First-principles data

Task: estimate the rev-vdW-DF2 result for H<sub>2</sub> on Ru(0001) precovered with 1.9 ethylbenzene molecules per nm² (1.59 nm² cell, PhEt: ethylbenzene) (remark: this method missed its lab check on clean surfaces; an adsorbed state may be short-lived; it may split as it lands; the clean surface's cell may differ in width).
Answer: change in adsorption energy relative to the clean surface (positive = weaker binding) 0.11 eV

Q: What does rev-vdW-DF2 give for MoO<sub>2</sub>Cl<sub>2</sub> adsorbed on Mo(110) already carrying 10.7 Si adatoms per square nanometre (periodic surface cell of 1.12 square nanometres) (remark: this method missed its lab check on clean surfaces; an adsorbed state may be short-lived; it may split as it lands)?
A: The change in adsorption energy relative to the clean surface (positive = weaker binding) is 2.89 eV.